Calculated properties

rev-vdW-DF2 run on MgHfZn4 (#191) finished: calculated energy band gap = 0.00 eV
TASK run on Ca6ZrSe8 (Fm-3m), +2.4% biaxial strain in the (111) plane, other dimensions held finished: calculated energy band gap = 2.74 eV
r2SCAN run on SiGe2S6 (#43) finished: calculated energy band gap = 2.67 eV
r²SCAN+SOC run on MnAl (#221), +1% biaxial strain in the (111) plane finished: calculated energy band gap = 0.00 eV